At the rVV10 level, Sn2SiS2Se4 (space group P3m1) (at 2 GPa) (remark: without LO-TO splitting) shows a highest optical phonon frequency at Γ of 420 cm-1.
According to r²SCAN, Ba2AuIn3 (space group Cm) (-1.5% biaxial strain in the (001) plane) has an a-axis lattice constant of 11.73 Å, a lattice parameter b of 4.990 Å, a c-axis length of 8.350 Å, a density of 7.377 g/cm^3, a mean distance to the closest neighbouring atom of 3.099 Å and a minimum distance from In to its nearest neighbors of 2.896 Å.